Simulation summary

The reaction N-H* + P(NMe2)3 → N-P(NMe2)2* + HNMe2 (first ligand exchange) on β-Si3N4(0001) with 6.0 NH2 and 6.0 NH per nm² (1.50 nm² cell) was studied in HSE06-D3(BJ)//r2SCAN+rVV10 with a ωB97M-V cluster correction (remark: not checked against measurements), where its energy change on reactant adsorption (adsorbed minus separated) equals -0.67 eV, its E(separated products) − E(separated reactants) equals -0.56 eV, its relative energy of the adsorbed product state before desorption (separated reactants = 0) equals -0.98 eV and its energy change on desorption of the product molecule (adsorbed → gas) equals 0.42 eV.
The etch step (*Ge)2(*GeH)Ge(OH) + HF(g) → (*Ge)2GeF(OH) + *GeH2 (HF breaking the Ge-Ge dimer bond) on H-terminated Ge(100)-(2×1) (one H per dimer atom) (1.28 nm² slab model) was studied in RPBE//r2SCAN+rVV10 (remark: not checked against measurements), where its energy change on adsorption of the intact reactant (negative if bound) equals -0.31 eV and its reaction energy from separated reactants to product equals -0.15 eV.
The etch step *HfF3 + HF(g) → *HfF3-F + H (on 1 OH), where F is shared with Hf (HF splitting its H-F bond; once the site has reacted with 3 HF) on bare (001) surface of monoclinic HfO2 (A = 1.06 nm² per surface cell) was studied in HSE06-D3(BJ)//r2SCAN+rVV10 (remark: not checked against measurements; the surface is metastable, as it has a lower form), where its energy of adsorption before the reaction step (negative if bound) equals -0.63 eV and its reaction energy from the separated reactants to the product equals -1.32 eV.
The reaction Ge-O-H* + SiMe3(NMe2) → Ge-O-SiMe3* + HNMe2 (next cycle's ligand exchange; following O-H* + GeCl4 → O-GeCl3* + HCl and then O-GeCl3* + H2O → O-GeCl2(OH)* + HCl and then O-GeCl2(OH)* + H2O → O-GeCl(OH)2* + HCl and then O-GeCl(OH)2* + H2O → O-Ge(OH)3* + HCl; the grafted Ge is bonded to one O of the surface) on α-cristobalite SiO2(101) with 4.9 single silanols per nm² (1.63 nm² cell) was studied in rev-vdW-DF2//r2SCAN+rVV10 (remark: not checked against measurements), where its energy change on reactant adsorption (adsorbed minus separated) equals -0.95 eV, its E(separated products) − E(separated reactants) equals -0.94 eV, its relative energy of the adsorbed product state before desorption (separated reactants = 0) equals -1.26 eV and its energy change on desorption of the product molecule (adsorbed → gas) equals 0.32 eV.
Within rev-vdW-DF2//r2SCAN+rVV10, the reaction O-H* + TiI4 → O-TiI3* + HI (first ligand exchange) on hydroxylated α-Al2O3(0001), with 15.3 bridging OH per nm² (lateral cell size 1.37 nm²) (remark: not checked against measurements) is found to have an energy change on reactant adsorption (adsorbed minus separated) of -1.55 eV, an E(separated products) − E(separated reactants) of -0.74 eV, a net energy change from isolated reactants to isolated products at the most favorable site examined of -1.34 eV, a relative energy of the adsorbed product state before desorption (separated reactants = 0) of -1.22 eV and an energy change on desorption of the product molecule (adsorbed → gas) of 0.48 eV.
Within RPBE//r2SCAN+rVV10, the reaction Mg(C5H5)2(g) → MgC5H5* + C5H5* (dissociative adsorption; MgC5H5 goes to the Ga atom and C5H5 to the As atom) at two top atoms that face each other across a trough (bare Ga and bare As) on clean GaAs(110) surface (lateral cell area of 1.35 nm²) (remark: not checked against measurements) is found to have an energy of adsorption before reaction, with negative values for bound states of 0.43 eV and a reaction energy relative to the separated reactants of 1.99 eV.
Within rev-vdW-DF2//r2SCAN+rVV10, the etch step (*Si)(*SiH)2SiH + Br2(g) → (*Si)(*SiH)2SiBr + HBr(g) (Br2 replacing H) on Si(110), with one H on each top Si atom (1.25 nm² cell) (remark: not checked against measurements) is found to have an energy change on adsorption of the intact reactant (negative if bound) of -0.34 eV and an E(separated products) − E(separated reactants) of -1.79 eV.